According to PET-MAD-S 1.6 (machine-learned potential), CuAu-ordered Al<sub>0.5</sub>Ga<sub>0.5</sub>N has a ΔH<sub>mix</sub> relative to AlN (F-43m) and GaN (F-43m) of -2.714 meV atom⁻¹.